Calculated properties

PBEsol gives LaLuP<sub>2</sub> in R-3m (P2/m-type order, 50% pairs of dissimilar atoms) a mean atomic volume of 23.4 Å3/atom.